DFT results

Task: estimate the HSE06 ΔSCF on r2SCAN+rVV10 geometries result for a surface Zn atom (bonded to O and 2 F, and to O of the adsorbate; 0.9 Å below the adsorbate-free surface's top heavy atom) beside intact adsorbed EtOH on fluorinated wurtzite ZnO(10-10) (F coverage 11.9 nm⁻²) (coverage 0.75 per nm²) (remark: its lab check passed, but had no case like this; the surface is metastable, as it has a lower form; its calibration, in a metal, may not carry over).
Answer: E_B(Zn 2p3/2) (adsorbate-free surface E_vac = 0, calibrated to one experimental line) 1028.06 eV